DFT results

compound  case  theory  remark  Mo 3d5/2 BE (vs. EF, one-point calibration to experiment) [eV]  molybdenum 3d5/2 core-electron binding energy shift (ΔCEBE) from the same level in the substrate [eV]
clean Mo(110)  surface Mo atom (bonded to 10 Mo, and to Al of the adsorbate; 0.1 Å below the adsorbate-free surface's top heavy atom) beside intact adsorbed AlCl3, θ = 0.89 nm⁻²  PBEsol ΔSCF on r2SCAN+rVV10 geometries  its lab check passed, but had no case like this; at best metastable, as a reacted form is lower  227.41  -0.48